First-principles data

Cl-passivated Si(001)-(2×1), reaction SiH4(g) + Cl* → SiH3* + HCl(g) (exchange with a surface group; the two bonds swap partners) at a surface Si atom, in-plane supercell area 2.36 nm² | transition-state theory on ωB97M-V//r2SCAN+rVV10 with a CCSD(T) cluster correction (remark: not checked against measurements; other bonds change too) | log10 of the rate of crossing the barrier in s⁻¹ (from the gas at 1 Torr, per free site, 400 °C) -11.6 | log10 of the rate of crossing the barrier in s⁻¹ (from the gas at 1 Torr, per free site, 600 °C) -8.2 | log10 of the rate of crossing the barrier in s⁻¹ (from the gas at 1 Torr, per free site, 800 °C) -6.0 | log10 of the rate of crossing the barrier in s⁻¹ (from the gas at 1 Torr, per free site, 1000 °C) -4.4